DFT results

Ca2BeP2 in Pnma was studied in r2SCAN+rVV10, where its magnetization M equals 0.0 μB per atom. Within r²SCAN, MoPt2-type VPt2 in Immm is found to have a magnetization M of 0.0 μB per atom. MgBe(BH4)4 in P-4 was studied in r²SCAN, where its magnetization M equals 0.0 μB per atom. Within r²SCAN, Pd5GeP in P4/mmm is found to have a magnetization M of 0.0 μB per atom. Within r²SCAN, FeRuSb in F-43m is found to have a magnetization M of 1.0 μB per atom. Within r²SCAN, Sr2AsF in P4/nmm is found to have a magnetization M of 0.0 μB per atom. LiPdMoF6 in P42nm was studied in r2SCAN+U, where its magnetization M equals 0.1 μB per atom. Within r2SCAN+U, Cs2LiCrF6 in P-3m1 (remark: the magnetic order is undecided) is found to have a magnetization M of 0.3 μB per atom.